Computed values

Q: What does LDA give for a Se_Al center in AlO3Sc perovskite (space group Pnma, orthorhombic) (1 in 8)?
A: The net spin moment of the cell is 0.999 μB and the largest spin moment on one atom is 0.346 μB.

Task: estimate the r2SCAN result for a (111) slab of cubic Pt3In8Ga intermetallic (space group Pm-3m, cubic) (3.7 Å film).
Answer: surface energy 0.74 J/m2

Q: What does HSE06 give for a (100) slab of monoclinic Ta2PtPd4 intermetallic (space group C2/m, monoclinic) (4.4 Å film)?
A: The theoretical band gap is 0.00 eV.

Q: What does r2SCAN give for an O_N center (site 2 of 5) in orthorhombic Sc7InN8 (scandium indium nitride) (space group Pmmm, orthorhombic) (1 in 16)?
A: The lattice constant a is 3.194 Å, the lattice constant b is 4.516 Å, the lattice constant c is 12.77 Å, the mean distance from the doped site to its 6 nearest neighbours is 2.300 Å and the change in volume per atom is -0.255 %.

Q: What does HSE06 give for a neutral Te vacancy (site 7 of 7) in Cd6ZnTe7 (space group R3m) (42-atom cell)?
A: The theoretical widest gap near the Fermi level is 1.535 eV and the theoretical gap between filled and empty levels is 1.535 eV.

Task: estimate the PET-OMat-S (machine-learned potential) result for Ru2Ir3Co2 (space group C2/m).
Answer: shear modulus (Hill average) 163.2 GPa, Young's modulus (Hill average) 403.6 GPa, Poisson's ratio (Hill average) 0.236, longitudinal speed of sound in a polycrystal 5.446 km/s, transverse speed of sound in a polycrystal 3.201 km/s and elastic Debye temperature 445.3 K

Q: What does optB88-vdW give for a Pt_Ni center in cubic Sc2Ni2O7 (scandium nickel oxide) (space group Fd-3m, cubic) (1 in 8)?
A: The theoretical widest gap near the Fermi level is 0.421 eV and the theoretical gap between filled and empty levels is 0.421 eV.

Q: What does PBEsol give for tetragonal WFe2Pt3 intermetallic (space group P4/mmm, tetragonal)?
A: The net moment is 1.09 μB/atom.

Task: estimate the PBEsol+DMFT result for Fe7PdB4 (space group Immm) (close pair).
Answer: largest lasting moment of a d shell in the paramagnet 1.497 μB and largest instantaneous moment of a d shell 2.219 μB

Task: estimate the SevenNet-l3i5 (machine-learned potential) result for a (010) slab of monoclinic Li3OsO4 (lithium osmium oxide) (space group C2/m, monoclinic) (7.2 Å film) (remark: not the ground state).
Answer: surface energy 0.95 J/m2

Q: What does r2SCAN+D3(BJ) give for H substituting for O (next to 2 Sc and 1 Ta) in wolframite-type ScTaO4 (space group P2/c) (1 in 16) (remark: doubtful: differences from other cells or methods may come from unequal k-meshes, smearings or other settings)?
A: The largest spin moment on one atom is 0.367 μB.

Task: estimate the PBEsol+DMFT result for a (100) slab of tetragonal Ni5Zn2As (nickel zinc arsenide) (space group I4/mmm, tetragonal) (3.6 Å film).
Answer: largest lasting moment of a d shell in the paramagnet 0.241 μB, largest instantaneous moment of a d shell 1.000 μB and mass enhancement of the quasiparticles 1.775

Q: What does PBEsol give for MgZn5STe2Se3 (space group Pm)?
A: The energy of formation is -0.67 eV/atom.

Q: What does r2SCAN give for a V_Ni× center (next to 1 Pt and 7 Si) in trigonal PtNi3Si5 (platinum nickel silicide) (space group P3m1, trigonal) (36-atom cell)?
A: The mean outward shift of the defect site's first shell of neighbours is -0.070 Å and the largest shift of a host atom is 0.302 Å.

Task: estimate the r2SCAN+D3(BJ) result for 3R-NbSe2.
Answer: density of states within about 0.4 eV of the Fermi level 0.714 states/eV per atom

Q: What does LDA give for a Pb_V center in 211 MAX phase AlCV2 (6.25% Pb)?
A: The density of states within about 0.4 eV of the Fermi level is 0.537 states/eV per atom.